Calculated properties

| Crystal | Case | Functional | Calculated band gap [eV] |
|---|---|---|---|
| AlRh2Nb | film, in (110) orientation,, about 8 Å thick, with Ga for the outermost Al | HSE06 | 0.0 |